scalar-relativistic PBE0 predicts that the yttrium–bismuth neutral-atom pair in isolation (lowest potential curve found, separated-atom asymptote set to zero) (remark: not checked against measurements) has a V(r = 0.8 Å) of 747.2 eV, a V(r = 0.9 Å) of 463.7 eV and a V(r = 1 Å) of 297.5 eV. scalar-relativistic PBE0 predicts that the gallium–arsenic neutral-atom pair in isolation (lowest potential curve found, separated-atom asymptote set to zero) (remark: not checked against measurements) has a V(r = 0.25 Å) of 10391.1 eV, a V(r = 0.3 Å) of 6843.2 eV, a V(r = 0.35 Å) of 4509.6 eV, a V(r = 0.4 Å) of 3098.0 eV, a V(r = 0.45 Å) of 2220.5 eV and a V(r = 0.5 Å) of 1621.0 eV.